{"compound": "pristine Ir(111)", "system": "ordered monolayer of the amine C8H19N (R-NH2 → RNH2*, R = octyl), coverage 4.49 molecules nm⁻², 2 per surface cell", "method": "rev-vdW-DF2", "remark": "this kind of calculation missed its lab check", "monolayer thickness (from the uncoated surface's top atom to the molecules', not counting H) [Å]": 10.5}
{"compound": "rutile GeO2:Nb (P42/mnm) with Nb_Ge on 6.25% of Ge sites, 2.2×10²¹ cm⁻³", "system": "regularly spaced neutral dopants, constrained to the pristine r2SCAN cell, no SO coupling", "method": "HSE06 on r2SCAN geometries", "remark": "not checked against measurements", "magnetic moment per dopant [μB]": 1, "magnetic moment on Nb [μB]": 0.78, "magnetic moment on Nb's neighbors [μB]": -0.06}
{"compound": "TiSi2", "space_group": "#63", "system": "carbon interstitial, most favorable position, C surrounded by 3 Si and 2 Ti atoms", "method": "r2SCAN", "vibrational energy ħω of C in the fixed host (lowest of three modes) [meV]": 61, "vibrational energy ħω of C in the fixed host (middle of three modes) [meV]": 85, "vibrational energy ħω of C in the fixed host (highest of three modes) [meV]": 94}
{"compound": "bare InAs(110)", "system": "reaction H2O → OH* + H* (dissociative adsorption), 1.57 nm² cell", "method": "transition-state theory on RPBE//r2SCAN+rVV10", "remark": "r2SCAN+rVV10 missed its lab check on barriers", "log10 of the rate of crossing the barrier in s⁻¹ (from the gas at 1 Torr, per free site, 100 °C)": -10.7, "log10 of the rate of crossing the barrier in s⁻¹ (from the gas at 1 Torr, per free site, 200 °C)": -7.9, "log10 of the rate of crossing the barrier in s⁻¹ (from the gas at 1 Torr, per free site, 300 °C)": -6.1, "log10 of the rate of crossing the barrier in s⁻¹ (from the gas at 1 Torr, per free site, 400 °C)": -4.8, "log10 of the rate constant of crossing the barrier in s⁻¹ (from the adsorbed state, 100 °C)": -4.8, "log10 of the rate constant of crossing the barrier in s⁻¹ (from the adsorbed state, 200 °C)": -1.1}
{"compound": "V", "space_group": "Im-3m", "system": "B migration by the interstitial mechanism", "method": "r2SCAN + harmonic transition-state theory", "remark": "this method missed its lab check on diffusivities; run without spin, though r2SCAN would give the crystal moments", "log10 of the diffusivity in m²/s (100 °C)": -13.4, "log10 of the diffusivity in m²/s (400 °C)": -10.1, "log10 of the diffusivity in m²/s (800 °C)": -8.6, "activation energy of diffusion (Arrhenius slope at 400 °C) [eV]": 0.55, "log10 of the diffusion prefactor D0 in m²/s (400 °C)": -6.0}
{"compound": "GaP", "space_group": "F-43m", "system": "recoiling P atom, bonded to 4 Ga, 144-atom cell at 0 K, kicked about 3° off [-1-1-1], 3° from pointing at a bonded neighbour, on a line that passes 0.1 Å from the Ga atom 2.4 Å ahead, one trajectory after a recoil of 14.3 eV", "method": "r2SCAN molecular dynamics", "remark": "the pseudopotentials are a few % off in the closest collision", "distance of the struck atom from its site (at 433.7 fs) [Å]": 1.35, "distance of the struck atom from its site (at 651.13 fs) [Å]": 0.79}
{"compound": "H-terminated Ge(110) (one H per surface Ge atom)", "system": "etch step (*Ge)(*GeH)2GeH → the surface without it + GeH2(g) (GeH2 leaving, with its neighbour's H), periodic slab with a lateral area of 1.36 nm²", "method": "HSE06-D3(BJ)//r2SCAN+rVV10", "remark": "r2SCAN+rVV10 missed its lab check on barriers; for the first to leave a perfect terrace; the products lie above the transition state; the saddle covers only part of the step", "activation barrier [eV]": 2.66, "overall barrier (largest rise from any state to a later one, desorption included) [eV]": 5.03}
{"compound": "zinc-blende AlAs", "space_group": "F-43m", "system": "vacancy of Al, net spin 2 μB at charge -1 and 1 μB at charge -2", "method": "HISS", "remark": "the spin is unsure; such values missed their lab check", "emission width at 0 K (electron capture at charge -1) [eV]": 0.18, "emission width at 0 K (hole capture at charge -2) [eV]": 0.16}
{"compound": "HfO2 on Si(001)", "system": "Hf atom (bonded to 7 O at 2.04 to 2.36 Å; 3.1 Å from the defect's centre; 3.0 Å into the amorphous HfO2 from the interface) at an O vacancy with added 2 H (charge 0; at the interface) in a stack", "method": "HSE06 ΔSCF", "remark": "atoms' shifts narrowly missed their lab check; one small model of the interface; the frozen core made Hf's shifts 21% too large in test molecules", "core-level Hf 4f binding-energy shift (relative to the mean line inside the amorphous HfO2 without the defect) [eV]": -0.11}
{"compound": "near-surface diffusion of atomic F into the Nb(110) slab", "system": "from the most stable adsorbed state of F to its most stable absorbed state at depth ≤ 2.15 Å, at 1.6 atoms/nm²", "method": "r2SCAN+rVV10 + harmonic transition-state theory on rescaled rev-vdW-DF2 geometries and vibrations", "remark": "not checked against measurements", "log10 of the rate constant in s⁻¹ (200 °C)": -28.6, "log10 of the rate constant in s⁻¹ (300 °C)": -21.5, "log10 of the rate constant in s⁻¹ (400 °C)": -16.5}
{"compound": "vacancy-compensated C-doped Hf0.5Zr0.5O2 (monoclinic, P21/c) with 3.12% C on anion sites and 3.12% vacancies on O sites", "system": "stress-free, Hf16Zr16C2O60 SQS supercell, one configuration", "method": "HSE06 on r2SCAN+rVV10 geometries", "remark": "not checked against measurements", "theoretical band gap (counting any defect levels) [eV]": 3.7}
{"compound": "ZnO", "system": "sodium on the zinc site next to sulfur on the oxygen site, charge 0, spin 1/2, about C3v symmetry, nucleus: Na with 4 O at 2.13 to 2.54 Å and 1 S at 2.60 Å, part of the defect, 2.6 Å from the atom with the most spin", "method": "PBEsol on HSE06 geometries", "remark": "this charge is never the stable one; not a gapped ground state in this method; the isotropic part lacks core polarization", "isotropic ²³Na hyperfine coupling a [MHz]": -4.64, "axial ²³Na hyperfine coupling b (A∥ = a + 2b) [MHz]": 1.91}
{"compound": "MgO", "system": "gallium on the magnesium site next to lithium on the magnesium site, most stable geometry for each charge state", "method": "HSEsol", "remark": "not checked against measurements", "lowest principal value of the elastic dipole (positive if it expands the crystal) (charge 0) [eV]": -2.8, "middle principal value of the elastic dipole (positive if it expands the crystal) (charge 0) [eV]": -2.2, "highest principal value of the elastic dipole (positive if it expands the crystal) (charge 0) [eV]": -2.0}
{"compound": "HfO2 (polar orthorhombic, No. 29) doped with Sc and V on 9.38% and 9.38% of the cation sites respectively", "system": "stress-free, Hf26Sc3V3O64 SQS supercell, one configuration", "method": "r2SCAN+rVV10", "effective coordination number of Sc": 6.3, "mean bond length of Sc [Å]": 2.139, "effective coordination number of Hf": 6.6, "mean bond length of Hf [Å]": 2.120, "effective coordination number of V": 4.5, "mean bond length of V [Å]": 1.821}
{"compound": "rock-salt SrO with 4 Be for Sr in 16 formula units", "system": "one quasi-random cell, stress-free, space group P1, pseudocubic axes a ≤ b ≤ c", "method": "PBEsol on r2SCAN+rVV10 geometries", "remark": "not checked against measurements", "mean Born effective charge of Be along a [e]": 1.65, "mean Born effective charge of Be along b [e]": 1.68, "mean Born effective charge of Be along c [e]": 1.33, "mean Born effective charge of Sr along a [e]": 2.39, "mean Born effective charge of Sr along b [e]": 2.41, "mean Born effective charge of Sr along c [e]": 2.38}
{"compound": "atomic H adsorbed on Co/Si-terminated CoSi(100) precovered with 1.3 iPr-amd per nm²", "system": "1.56 nm² cell, iPr-amd: N,N'-diisopropylacetamidinate", "method": "rev-vdW-DF2", "net Bader charge on the adsorbate [e]": -0.46, "work function change on adsorption [eV]": 0.00, "highest harmonic wavenumber of the adsorbate [cm-1]": 1403}
{"compound": "Sc,H-codoped polar orthorhombic HfO2 (Pca2₁) with Sc on 6.25% of cation sites and H on 3.12% of anion sites", "system": "stress-free, Hf30Sc2O62H2 SQS supercell, one configuration", "method": "r2SCAN", "remark": "not checked against measurements", "Hill bulk modulus [GPa]": 216, "Hill shear modulus [GPa]": 114}
{"compound": "Ga dangling bond (backed by three N) with added NH2 near the interface of HfO2 on GaN(0001)", "system": "d = 0.7 Å into GaN, interface 1: Ga-polar GaN(0001)/HfO2", "method": "TASK", "remark": "one site in one model; one charge is only metastable; a lower structure may be missing; the passivant also bonds to other atoms; its depth differs with its charge; the same calculation in HSE06 missed its lab check", "transition level above valence band of GaN (+1/0) [eV]": -0.37}
{"compound": "the aqueous cleavage of the Al-O bond of Al(OH)F(H2O)-OAl(OH)2(H2O) (a cluster model of Al2O3) by H3PO4", "system": "3 further explicit waters, etchant at 1 mol/L, a path on which the metal first binds the new group", "method": "ωB97M-V/C-PCM//B3LYP-D4", "remark": "this method missed its lab check; the change with temperature is unreliable; the metal has fewer neighbors than in many solids, so may react far more easily than its film; the metal may hold too few waters; ωB97M-V's barriers on metals are below measured ones; forms with a further bridge, which can be much lower, were left out", "log10 of the Eyring rate per bond in s⁻¹ (80 °C, 1 mol/L of etchant)": 2.2, "log10 of the Eyring rate per bond in s⁻¹ (160 °C, 1 mol/L of etchant)": 4.0}
{"compound": "bare tetragonal SrTiO3(001), SrO-ended", "system": "ordered monolayer of the amine C10H6F17N (R-NH2 → RNH2*, R = 1H,1H,2H,2H-perfluorodecyl), coverage 3.3 molecules nm⁻², 1 per surface cell", "method": "rev-vdW-DF2", "remark": "not checked against measurements", "reaction energy per molecule (from the uncoated surface and the gas, negative if favourable) [eV]": -1.26, "reaction energy per area (from the uncoated surface and the gas, negative if favourable) [eV/nm²]": -4.2}
{"compound": "amorphous InGaZnO_x (In/Ga/Zn molar ratio 5/1/6)", "system": "O atom (bonded to 1 In, 1 Ga and 1 Zn; to 1 In, 1 Ga and 2 Zn without the defect; 1.76 Å from the defect) at interstitial H (charge -1; as a hydroxyl; nearest metals Zn at 2.3 Å, Zn at 2.4 Å, Zn at 2.5 Å, In at 2.9 Å and Zn at 2.9 Å)", "method": "r2SCAN", "remark": "not checked against measurements; a learned potential made the glass; it may ionize in a larger cell; metals trap two of the electrons, and in HSE06 such forms are almost never as stable as charge +1; includes a lasting rearrangement of the glass; without the cell's charged background, about 0.2 eV higher per unit of positive charge; with the core hole its sign may differ", "initial-state O 1s binding-energy shift (relative to its element's mean in the defect-free film) [eV]": 0.54, "initial-state O 1s binding-energy shift (relative to the same atom without the defect) [eV]": -0.35}
{"compound": "cubic BAs", "space_group": "F-43m", "system": "C on As's site, charge -1, Td symmetry, local vibrational mode: the 2nd highest of 4, mostly of atoms other than the defect's C, 3-fold degenerate, in a phonon gap", "method": "HSE06 at r2SCAN's lattice", "remark": "its lab check passed, but had no case like this", "harmonic wavenumber (64-site cell, one k-point) [cm-1]": 595}
{"compound": "bixbyite In2O3", "space_group": "#206", "system": "nitrogen on the oxygen site next to titanium on the indium site, most stable geometry for each charge state", "method": "HSE06", "remark": "not checked against measurements", "transition level above valence band (+2/0) [eV]": 1.78, "pressure coefficient of the transition level's height above the valence band (+2/0) [meV/GPa]": -12, "pressure coefficient of the transition level's depth below the conduction band (+2/0) [meV/GPa]": 49}
{"compound": "ZnGaInO4", "space_group": "#10", "system": "aluminum on the gallium site next to interstitial oxygen, cation-ordered structure, total magnetic moment 1 μB for q = -1 and 0 μB for q = -2, metastable configuration at q = -2", "method": "HISS", "remark": "one charge is never the lowest (negative U); the pair isn't bound at some charges; one vibration describes it poorly; from an extrapolated curve; such barriers missed their lab check, and real ones can be far lower", "classical capture barrier from the configuration-coordinate curves (hole capture at charge -2) [eV]": 1.00}